First-principles data

[r²SCAN] CoSi2 (Fm-3m), P trapped at a vacancy of Si, P next to 4 Co and 6 Si (remark: rough, from a coarse k-mesh): Ω_rel = -1.3 Å3
[r²SCAN] AlN (#186), ordered alloy with Si substituting for 1 of 8 N atoms, wurtzite structure, neutral Al8N7Si cell of symmetry P3m1, in tension along [0001], other stresses relaxed: Cauchy stress at 10.6% tensile strain = 25.8 GPa, Cauchy stress at 11.2% tensile strain = 25.3 GPa
[r2SCAN on HSE06 geometries] periclase (MgO), complex formed by a Ti-for-Mg substitution and a Sc-for-Mg substitution (TiMg–ScMg), charge +1, spin 1, about C2v symmetry, nucleus: Ti with 6 O at 2.13 to 2.16 Å, part of the defect and with the most spin (remark: transition-metal guests' couplings missed their lab check; much of the isotropic part may be the PAW potential's error; the orbital term is left out, and may be large; in a test radical the isotropic part was over 25% off the all-electron value): ⁴⁷Ti isotropic hyperfine coupling constant = 17.7 MHz
[HSE06 on r2SCAN geometries] amorphous In-Ga-Zn oxide (In:Ga:Zn = 1:2:1), Zn atom (neighbours O at 1.90, 1.93 and 1.94 Å; H at 1.62 Å; nearest metal Zn at 3.05 Å; 1.62 Å from the defect) at an O vacancy holding two H (charge 0; as two H on metals; the missing O was bonded to 2 In, 1 Ga and 1 Zn; nearest metals Zn at 2.1 Å, In at 2.2 Å, Ga at 2.3 Å, In at 2.4 Å and In at 3.3 Å) (remark: such values missed their lab check; a learned potential made the glass): ⁶⁷Zn quadrupole coupling constant (C_Q) = 13.8 MHz, EFG asymmetry parameter η = 0.49
[ωB97M-V/SMD//B3LYP-D4] neutral hydrolysis in water of the Si–C linkage in Si(OH)3–C6H5 (cluster model of a low-k film as made or after plasma exposure), 3 further explicit waters, in pure water, direct path with no adduct (remark: this method missed its lab check): electronic part (gas phase) of the Gibbs activation barrier at 25 °C = 114.9 kJ mol⁻¹, solvation part of ΔG_act (continuum model, T = 25 °C) = 0.9 kJ mol⁻¹, ΔZPE‡ at 25 °C = -0.9 kJ mol⁻¹, thermal enthalpy contribution to ΔG‡ at 25 °C = -3.9 kJ mol⁻¹, entropy correction (-TΔS) to the Gibbs activation energy at 25 °C = 54.6 kJ mol⁻¹
[r2SCAN+rVV10] a-Si3N4 with 4.3 NH2 sites/nm² and 4.3 NH sites/nm², band of the symmetric N-H stretch of weakly hydrogen-bonded NH2 bonded to Si (mixed with the symmetric N-H stretch of weakly hydrogen-bonded NH2 bonded to Hf and Si; one mode per cell) at the reacting site after the step N-H* + HfCl4 → N-HfCl3* + HCl, 1.2 nm² cell (remark: not checked against measurements; one small patch, and a learned potential made the glass; the product may have lower forms): IR intensity per cell with the field normal to the surface = 7.4 km/mol
[LAK on r2SCAN geometries] amorphous oxide of Ga and Zn in the atomic ratio 5:1, O atom (bonded to 3 Ga; 3.43 Å from the defect) at interstitial H (charge -1; as a hydroxyl; nearest metals Ga at 2.4 Å, Zn at 2.5 Å, Zn at 2.5 Å, Ga at 2.6 Å and Ga at 2.7 Å) (remark: such values missed their lab check; a learned potential made the glass; metals trap two of the electrons; includes a lasting rearrangement of the glass): oxygen-17 quadrupolar coupling C_Q = 4.54 MHz
[r2SCAN with HSE06 band edges] cubic ordered AlSb0.125As0.875 (#216), Se-for-As substitution (SeAs), an ordered alloy, on the 24g site with 4 Al neighbours at a mean 2.47 Å (remark: this method missed its lab check): most positive stable charge state = 1 e, lower limit of the stable charge states = 0.00 e